monoclinic ordered Mg0.25Cd0.75Te (No. 8) by PET-MAD-S 1.6 (machine-learned potential) => E_form -0.71 eV atom⁻¹
monoclinic Bi2Ba6K3SbO3 (No. 12) by SevenNet-l3i5 (machine-learned potential) => E_form -1.44 eV atom⁻¹
triclinic ordered ZrMo1.5W0.5O8 (No. 1) by DFT-PBEsol => E_form -2.46 eV atom⁻¹
orthorhombic Au3Pd2CuCa6 (No. 65) by vdW-DF3-opt1 => E_form -0.68 eV atom⁻¹